Task: estimate the ωB97M-V//PBE0-D3(BJ) result for the gas-phase reaction BCl3 + HF → BFCl2 + HCl (remark: not checked against measurements; the barrier from the reactants' complex may be much higher).
Answer: activation enthalpy at 298 K (one step, from separated reactants) 57.3 kJ/mol, Gibbs energy of activation at 298 K and 1 bar (one step, from separated reactants) 97 kJ/mol, Gibbs energy of activation at 500 K and 1 bar (one step, from separated reactants) 125 kJ/mol and Gibbs energy of activation at 700 K and 1 bar (one step, from separated reactants) 152 kJ/mol